First-principles data

## AlB4N5 [I-4], at 8 GPa
BEEF-vdW results
mean atomic volume: 7 Å^3/atom

## Ba2CoAgN [P4/mmm]
r2SCAN meta-GGA results
density of states N(E) averaged over approximately EF ± 0.4 eV: 0.463 states/eV per atom

## ScRuGa [Cmcm]
r2SCAN+SOC results
enthalpy of formation: -0.6 eV/atom

## LiGeNO [Pmmn]
r2SCAN meta-GGA results
mean atomic volume: 9 Å^3/atom

## Zr2N2O [I4/mmm]
DFT (PBEsol) results
VRH shear modulus G: 38.72 GPa
VRH-averaged elastic modulus E: 107.3 GPa
C11: 189.8 GPa
C12: 131.6 GPa
C13: 128.0 GPa

## Mn2FeZn [P4/mmm]
r2SCAN meta-GGA results
remark: doubtful: it relaxed to a cell whose proportions differ from the given one's by over 8%
C12: 81.10 GPa
C13: 95.51 GPa
C33: 180.4 GPa
C44: 104.3 GPa
largest on-site spin moment: 3.708 Bohr magnetons
Poisson's ratio from the Hill-averaged bulk and shear moduli: 0.242

## Sr2Zn2In2Cd3Ga [C2]
OFR2 results
mean atomic volume: 24 Å^3/atom

## C2BrNO [P-1]
r2SCAN+D3(BJ)-ATM results
mean atomic volume: 19 Å^3/atom

## tetragonal zircon BiVO4 [I4_1/amd], +2.25% biaxial strain in the (001) plane
r2SCAN meta-GGA results
softest optical mode frequency at q = 0 (negative if unstable): 21.94 cm-1

## Cs2PtCl2Br2 [Pmm2], -3% biaxial strain in the (001) plane
HISS results
mean atomic volume: 38 Å^3/atom

## Rb2Be2Br5Cl [Cm]
DFT (PBEsol) results
enthalpy of formation: -1.5 eV/atom

## PdNi2Ga [P4/mmm], +0.8% biaxial strain in the (110) plane
HSEsol results
computed band gap Eg: 0.0 eV

## PtAg [P6_3/mmc]
r2SCAN meta-GGA results
electrical resistivity at 300 K: 4 μΩ cm

## NbOCl2Br [C2/m]
DD-RSH-CAM results
computed band gap Eg: 4.0 eV

## AgInSnTeSe3 [P1]
r2SCAN meta-GGA results
mean atomic volume: 30 Å^3/atom

## Ba2BiNbO6 [C2/m], +1.6% uniaxial strain along [001]
r2SCAN+D3(BJ) results
remark: without LO-TO splitting
highest Γ-point phonon frequency: 752 cm-1